{"formula": "beta-Si3N4", "case": "Ta dopant on a Si site (Ta_Si), charge 0, spin 1/2, about Cs symmetry, nucleus: N with 3 Si at 1.74 to 1.76 Å, 3.16 Å from the atom with the most spin", "xc": "DD-PBE0 on HSE06 geometries", "isotropic part of the nitrogen-14 hyperfine tensor [MHz]": 9.73, "dipolar hyperfine coupling T of ¹⁴N (A∥ = A_iso + 2T) [MHz]": 0.84, "e²Qq/h (¹⁴N) [MHz]": -2.27, "net spin within the atom's Voronoi cell [electrons]": 0.028}
{"formula": "wurtzite AlN", "sg": "P63mc", "case": "interstitial N, charge +2, spin 1/2, about C1 symmetry, nucleus: N with 1 N at 1.19 Å and 2 Al at 1.95 to 1.99 Å, part of the defect, 1.19 Å from the atom with the most spin", "xc": "r2SCAN on HSE06 geometries", "remark": "in a test radical the isotropic part was over 25% off the all-electron value", "isotropic part of the nitrogen-14 hyperfine tensor [MHz]": 7.64, "dipolar hyperfine coupling T of ¹⁴N (A∥ = A_iso + 2T) [MHz]": 17.1}
{"formula": "wurtzite GaN", "sg": "P63mc", "case": "Fe on Ga's site next to interstitial H, charge +1, spin 5/2, about C3v symmetry, nucleus: N with 4 Ga at 2.01 to 2.08 Å and 1 Fe at 2.21 Å, 2.21 Å from the atom with the most spin", "xc": "PBEsol on HSE06 geometries", "isotropic part of the nitrogen-14 hyperfine tensor [MHz]": 6.35, "dipolar hyperfine coupling T of ¹⁴N (A∥ = A_iso + 2T) [MHz]": 0.96, "e²Qq/h (¹⁴N) [MHz]": 0.81, "net spin within the atom's Voronoi cell [electrons]": 0.160}
{"formula": "Si2N2O", "sg": "Cmc2_1", "case": "Zn dopant on a Si site (Zn_Si), charge +1, spin 3/2, about C1 symmetry, nucleus: N with 2 Si at 1.74 to 1.75 Å and 1 Zn at 1.97 Å, with the most spin, mean of 2 alike", "xc": "r2SCAN on HSE06 geometries", "remark": "not fully relaxed; in a test radical the isotropic part was over 25% off the all-electron value", "isotropic part of the nitrogen-14 hyperfine tensor [MHz]": 17.8, "dipolar hyperfine coupling T of ¹⁴N (A∥ = A_iso + 2T) [MHz]": 11.6}